{"compound": "the reaction HCOOH* → CHOH* + O* on Mo(110) precovered with 5.3 Br per nm²", "system": "1.12 nm² cell", "method": "optB88-vdW//rev-vdW-DF2", "remark": "the same calculation in rev-vdW-DF2 missed its lab check on clean surfaces' barriers; the layer rearranges into a higher form than its reference, and a lower one may exist; the barrier may be too high, as the path starts above the reactants' lowest state", "transition-state energy relative to the adsorbed reactant [eV]": 0.33}
{"compound": "α-cristobalite SiO2(101) with 4.9 single Si-OH groups per nm²", "system": "reaction O-Hf(OiPr)3* + H2O → O-Hf(OH)(OiPr)2* + iPrOH (co-reactant's ligand exchange; following O-H* + Hf(OiPr)4 → O-Hf(OiPr)3* + iPrOH; the grafted Hf is bonded to one O and one OH of the surface), 1.63 nm² surface cell", "method": "r2SCAN+rVV10", "remark": "the reference surface relaxed to a lower form", "ZPE(TS) − ZPE(adsorbed state) [eV]": -0.11, "ZPE correction to the apparent activation barrier, measured from the separated reactants [eV]": 0.00, "ZPE(adsorbed state before reaction) − ZPE(separated reactants) [eV]": 0.11, "difference in zero-point energy between the separated products and the separated reactants (products minus reactants) [eV]": 0.06}
{"compound": "4H-SiC(0001), with one OH on each top Si atom", "system": "etch step (*C)3Si(OH) + HCl(g) → (*C)3SiCl + H2O(g) (HCl replacing OH), 0.98 nm² cell", "method": "r2SCAN+rVV10", "remark": "on the hexagonally stacked one of this polytype's two terraces", "slab HOMO energy vs. vacuum before the reaction step [eV]": -5.79, "lowest unoccupied orbital energy of the initial slab on the absolute vacuum scale [eV]": -3.01, "E_HOMO − E_vac of the slab (after the step, any gaseous product desorbed) [eV]": -5.95, "slab LUMO energy vs. vacuum after reaction, with any gas-phase product removed [eV]": -3.18}
{"compound": "the gas-phase dissociative ionization e⁻ + Cu(vtms) → Cu⁺ + SiMe3(vinyl) + 2 e⁻", "system": "vtms: vinyltrimethylsilane", "method": "r2SCAN-D4//ωB97X-D3(BJ)", "remark": "not checked against measurements", "thermodynamic energy threshold E_thr at 0 K [eV]": 8.97}
{"compound": "gas-phase reaction InMe2(OSiH3) → InMe2 + OSiH3", "method": "ωB97M(2)//PBE0-D3(BJ)", "remark": "not checked against measurements", "BDE at 298 K [kJ mol⁻¹]": 425.4}
{"compound": "6-atom Ti cluster on TiN(111) terminated by a complete O layer at the positions of the next N layer", "system": "lowest-energy geometry found, no chemical reaction with the support", "method": "PBEsol", "remark": "the same calculation in r2SCAN+rVV10 missed its lab check; its magnetic state differs between methods; an idealized termination", "binding energy per atom relative to isolated adatoms (positive = bound) [eV]": -0.85, "excess energy per atom relative to the bulk metal [eV]": 0.34, "cluster binding energy per atom with respect to atoms in vacuum (> 0 if bound) [eV]": 5.48, "energy cost of dividing into two surface-bound clusters with 3 and 3 atoms [eV]": -1.21}
{"compound": "interstitial O in amorphous In-Ga-Zn oxide (In:Ga:Zn = 3:2:1)", "system": "at a site where it rests at charge 0 as a peroxide ion, with O bonded to In at 2.10 Å, In at 2.12 Å, and O bonded to Zn at 2.18 Å, In at 2.21 Å", "method": "HSE06 (relaxed in HSE06)", "remark": "a learned potential made the glass; not checked against measurements, and a related check on crystals missed; the RPA puts such levels lower in energy; one site in one model", "transition level ε(−2/0) measured down from the CBM [eV]": 0.85}
{"compound": "third intermediate in the aqueous cleavage of the Si-O bond of SiF3-OSi(CH3)3 (a cluster model of a silylated oxide or low-k film) by OH⁻", "system": "3 further explicit waters, etchant at 1 mol/L, associative path; at this point: adduct", "method": "B3LYP-D4/C-PCM", "length of the Si–O bond to the leaving group [Å]": 2.001}